HSE06 gives a Si-for-Se substitution in ordered GeSe0.25S0.75 in P-1 (an ordered alloy) a shortest Si–Ge bond length, q = 0 of 2.45 Å, a distance of the Si atom from the lattice site, charge 0 of 0.26 Å, a shortest Si–Ge bond length, q = -1 of 2.44 Å, a distance of the Si atom from the lattice site, charge -1 of 0.11 Å, a shortest Si–Ge bond length, q = -2 of 2.45 Å and a distance of the Si atom from the lattice site, charge -2 of 0.07 Å.